Calculated properties

When aluminum phosphate (space group I4̄) is calculated with r2SCAN+D4, the calculated E_g^dir is 6.500 eV.

We ran PBEsol+D3(BJ) on wurtzite BeO (space group P63mc) (+0.8% uniaxial strain along [0001]) and found that its calculated E_g^dir is 7.566 eV. In experiments on unstrained BeO (P63mc), the band gap is 10.6 eV.

When ordered In₀.₅Al₀.₅Sb (space group I4̄2d) ((001) biaxial strain, ε_∥ = +3%, ε_⊥ = 0) is calculated with GGA-PBEsol (remark: doubtful: the gap is so narrow that the bands may be crossed or inverted), the calculated E_g^dir is 0.069 eV.

We ran revTPSS on beta-germanium tetrabromide and found that its calculated E_g^dir is 3.272 eV.